Simulation summary

crystal & case & functional & remark & back-bond strength as mean ICOHP before modification, Mg–O bonds that stay intact at surface Mg bonding to 1 added Br [eV] & avg. ICOHP (Mg–O back bonds, intact), after modification, surface Mg bound to 1 added Br [eV] \\
\hline
hydroxylated MgO(111), with 13.1 bridging OH per nm², after replacing 1.1 OH per nm² by Br & 0.92 nm² cell & r2SCAN+rVV10 & from a provisional projection & -1.42 & -1.46 \\